Computed values

1. second transition state in the aqueous cleavage of the B-O bond of B(OH)2-OSi(OH)3 (a cluster model of borosilicate glass) by F⁻, 1 further explicit water, etchant at 1 mol/L, associative path; at this point: B-O breaks: B3LYP-D4/C-PCM boron–oxygen separation along the bond to the leaving group 2.431 Å, imaginary frequency (absolute value) 105 cm⁻¹
2. gaseous Si(OMe)3(OtBu), name: (tert-butoxy)trimethoxysilane: binary-encounter-Bethe (BEB) theory on G0W0 levels//ωB97X-D3(BJ) (remark: this method missed its lab check) total electron ionization (EI) cross-section maximum 30.2 Å²
3. the reaction Ru(EtCp)(dmpd)* → Ru(cyclo[C(CH2CH3)CCHCHCH])(dmpd)* + H* on Ru(10-15) precovered with 5.9 CO per nm², 1.69 nm² cell, dmpd: 2,4-dimethylpentadienyl: r2SCAN+rVV10//rev-vdW-DF2 (remark: the same calculation in rev-vdW-DF2 missed its lab check on clean surfaces' barriers; the barrier may be too high, as the path starts above the reactants' lowest state) energy barrier for the surface reaction from the adsorbed initial state 1.49 eV
4. TaN (#187), Br_i migration, host N pushed off its site and replaced by Br in the relaxed initial state: r2SCAN+rVV10 on rescaled r2SCAN geometries (remark: not checked against measurements; the small cell strains the interstitial, raising its energy; the small cell strains the saddle, raising its energy; a lower path may have been missed; reaching this path from the most stable site may cost more) 3D migration energy barrier Em without zero-point correction 6.07 eV, energy barrier to diffusion in 3D with zero-point vibrational energy from r2SCAN 6.06 eV